Computed values

formula  system  functional  remark  a lattice parameter [angstrom]
cubic zinc-blende Zn₀.₆₇Mg₀.₃₃O with Si substituted on 4.17% of the cation sites and 4.17% of the cation sites left vacant for charge compensation  stress-free, one quasi-random Zn28Mg16Si2O48 cell  GGA-PBEsol  not checked against measurements  4.552